Calculated properties

At the HSE06 on r²SCAN geometries level, an In atom (with a share of the trapped electrons; neighbours O at 2.08, 2.41, 2.41 and 2.45 Å; nearest metal In at 3.04 Å; 1.54 Å from the defect) at an O vacancy with one H 2.7 Å away (charge -1; as H on metal; the missing O was bonded to 3 In and 1 Zn; the metals nearest to the vacant site are In at 1.5 Å, In at 2.1 Å, Zn at 2.2 Å, In at 2.4 Å and In at 3.7 Å) in amorphous InZnO_x (In/Zn = 2/1) (remark: such values missed their lab check, which had only other elements; a learned potential made the glass; it may ionize in a larger cell; metals trap two of the electrons, and in HSE06 such forms are almost never as stable as charge +1) shows a ¹¹⁵In C_Q of -461 MHz and an EFG asymmetry parameter η of 0.10.
At the rev-vdW-DF2 level, Al(C$_2$H$_5$)$_3$/Al$_3$Ti(110) (Al termination, CH$_3$CH(CH$_3$)O precoverage 2.9 nm⁻²) (slab area 1.4 × 10⁻¹⁴ cm² per cell) (remark: an adsorbed state may be short-lived) shows a Bader net charge Q$_{ads}$ of -0.27 e, a ΔΦ$_{ads}$ of 0.48 eV and a highest harmonic wavenumber of the adsorbate of 2991 cm^-1.
According to r2SCAN, an O atom (bonded to 1 In and 2 Ga; 3.34 Å from the defect) at an O vacancy holding two H (charge +2; as one H on metal and a hydroxyl; the missing O was bonded to 3 Ga; nearest metals Ga at 1.9 Å, Ga at 2.2 Å, Ga at 2.3 Å, In at 3.5 Å and Ga at 3.7 Å) in amorphous In-Ga oxide (In:Ga = 1:5) (remark: not checked against measurements; a learned potential made the glass; without the cell's charged background, about 0.2 eV higher per unit of positive charge; with the core hole its sign may differ) has an initial-state O 1s core-level shift (CLS) from the mean O binding energy in the defect-free film of -0.03 eV and an initial-state O 1s core-level shift (CLS) from the same atom's binding energy in the pristine structure of 0.14 eV.
At the ωB97X-D3(BJ) level, the gas-phase adduct of Al(OH)$_2$Cl with H$_2$O preceding protonolysis to Al(OH)$_3$ and HCl (in the singlet electronic state) shows an Al–Cl distance (bond broken in the reaction) of 2.14 Å, a MBO of the Al–Cl bond that breaks in the reaction of 1.08, a H–O distance (bond broken in the reaction) of 0.97 Å, a MBO of the H–O bond that breaks in the reaction of 0.94, a r(Al–O) for the bond made in the reaction of 1.96 Å and a MBO of the Al–O bond that forms in the reaction of 0.54.
At the PBEsol level, Ag adatom on α-Al$_2$O$_3$(0001)–OH with 15.3 bridging OH/nm², single-adatom limit (remark: the same calculation in r2SCAN+rVV10 missed its lab check on barriers) shows an activation energy for adatom hopping along the easiest direction of 0.203 eV and an adatom migration barrier for hopping in the second most favourable direction of 0.327 eV.
According to PBEsol on rescaled r²SCAN geometries, one Cl atom captured by the N monovacancy in tetragonal AlTiN$_2$ [No. 141] (Cl next to 3 Al, 3 Ti and 2 N, vacancy formation included, Cl from HCl releasing H$_2$, removed N referenced to the pure element) (remark: not checked against measurements) has a solution energy without ZPE correction of 5.75 eV and an E$_{sol}$ incl. r2SCAN ZPE of 5.77 eV.
At the r²SCAN-D4/SMD//B3LYP-D4 level, the aqueous cleavage of the Si-N bond of the silicon oxynitride cluster model Si(OSiH$_3$)$_3$-NHSiH$_3$ by F⁻ with NH$_4$⁺ (3 more waters included explicitly, 1 mol dm⁻³ etchant with its components already associated, proceeds associatively) (remark: this method missed its lab check) shows a Gibbs free energy of the product complex relative to the separated reactants at 25 °C of -2.9 kJ mol⁻¹.
At the optB88-vdW//rev-vdW-DF2 level, SiH$_2$Cl$_2$(ads) → SiHCl$_2$(ads) + H(ads) on acac-precovered (2.6 nm⁻²) Co/Si-terminated CoSi(100) (1.56 nm² cell, acac: acetylacetonate) (remark: the same calculation in rev-vdW-DF2 missed its lab check on clean surfaces' barriers; any barrier to entering the layer is left out) shows an apparent activation energy relative to the gas-phase reactant of -0.29 eV.